Crystal; System; Functional; Remark; Result
BHI2 on Mo(111); -; rev-vdW-DF2; some starts fell apart, so it may be short-lived; "zero-point energy change on adsorption (ΔZPE) -0.01 eV; total net Bader charge summed over the adsorbate atoms -0.26 e; ΔΦ upon adsorption (1 adsorbate per 1.2 nm²) -0.29 eV; highest harmonic wavenumber of the adsorbate 2632 cm^-1"
amorphous SiO2 with 1.4 free OH per nm²; etch step (*O)3SiF + HF(g) + NH3(g) → (*O)2SiF2 + *OH + NH3(g) (HF breaking the Si-O back bond, with NH3 as the proton's relay), at the Si that starts bonded to F at 1.58, O at 1.63, O at 1.63 and O at 1.65 Å, whose 1.65 Å bond breaks, 1.45 nm² cell; rev-vdW-DF2//r2SCAN+rVV10; "r2SCAN+rVV10 missed its lab check on barriers; a barrierless path may exist; a higher saddle may lie on the way; one patch of a glass that a learned potential made; one site of one small amorphous model; the saddle covers only a later part of the step; the surface is metastable, as it has a lower form"; "E_a from the start of the path 0.08 eV; saddle-point energy relative to the separated-reactant asymptote -1.34 eV; overall barrier height (greatest energy of any state above any preceding one, desorption steps included) 0.58 eV"